DFT results

## Mo4VTi (P4/mmm, No. 123)
r2SCAN results
plasma frequency: 6.27 eV
root mean square (RMS) electron velocity on the Fermi surface: 6.05 ×10⁵ m/s
ρ0 × λ: 8.00 ×10⁻¹⁶ Ω m²
lowest plasma frequency ωp: 4.99 eV
Drude plasma energy (maximum over directions): 6.82 eV
best-axis ρλ: 6.81 ×10⁻¹⁶ Ω m²

## Mn2SiO5 (Pnnm, No. 58)
r2SCAN+U results
NN Si–O separation: 1.61 angstrom
NN Mn–O separation: 1.87 angstrom

## BeLi2GeSe4 (I-4, No. 82)
r2SCAN results
C16: -0.9 GPa

## Ca4RhAg2 (R-3m)
r2SCAN results
partial DOS of Ca 3d states at EF per eV and Ca atom: 0.37
partial DOS of Rh 4d states at EF per eV and Rh atom: 0.25
partial DOS of Ag 4d states at EF per eV and Ag atom: 0.026